Simulation summary

intermetallic Au<sub>13</sub>In<sub>2</sub> (#2) by r2SCAN meta-GGA => energy of formation -0.04 eV/atom
Na<sub>3</sub>PaNp<sub>2</sub>Se<sub>6</sub> (sodium protactinium neptunium selenide) (#12) by r²SCAN+rVV10 => energy of formation -1.65 eV/atom
As1 I4 P3 Sr8 (#166) by r²SCAN+rVV10 => energy of formation -1.69 eV/atom
Ca<sub>2</sub>Hf<sub>3</sub>S<sub>8</sub> (calcium hafnium sulfide) (#12) by r2SCAN meta-GGA => energy of formation -1.99 eV/atom
Sr4MnFe3O12 (Im-3m) by r²SCAN+U => energy of formation -2.30 eV/atom
Hf2Cu2In (P4/mbm) by r2SCAN meta-GGA => energy of formation -0.27 eV/atom
Cr<sub>5</sub>O<sub>12</sub> (chromium oxide) (#60) by r²SCAN+U => energy of formation -1.82 eV/atom; vs experimental value: formation enthalpy = -2888.9 kJ/mol (298 K)
intermetallic CoRh<sub>3</sub>Pt (#63) by r2SCAN meta-GGA => energy of formation 0.00 eV/atom
K<sub>2</sub>NpPuBr<sub>8</sub> (potassium neptunium plutonium bromide) (#2) by r²SCAN+U => energy of formation -1.96 eV/atom
UMn4Al8 (I4/mmm) by r2SCAN meta-GGA => energy of formation -0.31 eV/atom
SrCaIrO<sub>6</sub> (strontium calcium iridium oxide) (#163) by r2SCAN meta-GGA => energy of formation -1.70 eV/atom
Ce1 Cs1 Po2 (#166) by r²SCAN+rVV10 => energy of formation -1.42 eV/atom
Ge1 Na1 O5 P1 (#15) by r2SCAN meta-GGA => energy of formation -2.19 eV/atom
Y<sub>3</sub>Co<sub>4</sub>Ge<sub>4</sub> (yttrium cobalt germanide) (#71) by r2SCAN meta-GGA => energy of formation -0.58 eV/atom
Sr2CaWO6 (P21/c) by r2SCAN meta-GGA => energy of formation -3.06 eV/atom
disodium rhodizonate (NaC<sub>3</sub>O<sub>3</sub>) by r2SCAN meta-GGA => energy of formation -0.98 eV/atom
C<sub>10</sub>H<sub>9</sub>N<sub>3</sub>O<sub>2</sub>S<sub>2</sub> (#2) by r²SCAN+rVV10 => energy of formation -0.10 eV/atom
AlSnBrCl4 (C2/m) by r²SCAN+rVV10 => energy of formation -1.46 eV/atom
CaRuF5 (C2/c) by r2SCAN meta-GGA => energy of formation -2.86 eV/atom
MnSnS<sub>3</sub> (manganese tin sulfide) (#62) by r²SCAN+rVV10 => energy of formation -0.66 eV/atom
LiCdPuO5 (C2/c) by r2SCAN meta-GGA => energy of formation -2.04 eV/atom
Ti5Ta4Nb2 (P-1) by r2SCAN meta-GGA => energy of formation 0.05 eV/atom
intermetallic Rh<sub>3</sub>Pt<sub>5</sub> (#65) by r2SCAN meta-GGA => energy of formation -0.02 eV/atom
BaPt2In (P63/mmc) by r2SCAN meta-GGA => energy of formation -0.78 eV/atom